Computed values

With PBEsol, we obtain for orthorhombic In6Sb2SeS3 in Amm2 a formation energy of -0.32 eV per atom.

With PBEsol, we obtain for monoclinic Nb2InLuO8 in Cm a formation energy of -2.70 eV per atom.

Calculations on rhombohedral HfCaSb2 in R3m with HSE06 yield a formation energy of -0.82 eV per atom.

Calculations on AgIn2Sn in Cm with BEEF-vdW yield a formation energy of 0.04 eV per atom.